| Formula | Space group | System | Method | Remark | Result |
|---|---|---|---|---|---|
| RbBaF3 | R3c | - | PET-MAD-S 1.6 (machine-learned potential) | - | lowest zone-center optical phonon frequency (negative if imaginary) 80.31 1/cm |
| Mg3Cd5S5Te3 | P3m1, trigonal | - | r²SCAN | - | lowest zone-center optical phonon frequency (negative if imaginary) 17.18 1/cm; directionally averaged lattice thermal conductivity κL at room temperature 3.149 W/(m K); lattice thermal conductivity perpendicular to the c axis at room temperature 4.102 W/(m K); c-axis κ_lat at room temperature 1.242 W/(m K); average κL at room temperature (isotopically pure) 3.226 W/(m K) |
| Pb4SSe2Te | P2/m, monoclinic | - | GGA-PBEsol | - | V/N 29.0 Å³ per atom |
| intermetallic TaZrWMo | P4mm, tetragonal | - | r2SCAN+SOC | - | E_f 0.04 eV per atom |
| Y2In2Se5S | Cm | - | HSE06+D3(BJ) | - | V/N 26.9 Å³ per atom |
| calcium magnesium selenide (CaMgSe2) | Cmcm, orthorhombic | - | LDA | - | V/N 24.0 Å³ per atom |
| gold aluminum iodide (AuAlI4) | I-4, tetragonal | - | r²SCAN | - | lowest zone-center optical phonon frequency (negative if imaginary) 16.94 1/cm; mean high-frequency relative permittivity 4.259; n_avg (long-wavelength limit, mean over directions) 2.064; extraordinary minus ordinary refractive index 0.059 |
| radium silver chloride (RaAg2Cl6) | Immm, orthorhombic | - | HSE | doubtful: it relaxed to a cell whose proportions differ from the given one's by over 8%; without LO-TO splitting | maximum zone-center phonon frequency (no LO-TO splitting) 309 1/cm |
| tin phosphide (SnP) | C2/m, monoclinic | - | rev-vdW-DF2 | doubtful: it includes the strain energy of another functional's geometry | E_f 0.03 eV per atom |
| NbCr2C2N | Amm2, orthorhombic | - | PET-OMat-S (machine-learned potential) | - | E_f -0.29 eV per atom |
| chalcopyrite ZnSnN2 | I-42d | at 5 GPa | evGW0@r2SCAN | - | calculated smallest direct gap 1.095 eV |
| Mg3CdO4 | Cmmm | - | MACE-MPA-0 (machine-learned potential) | - | V/N 10.7 Å³ per atom |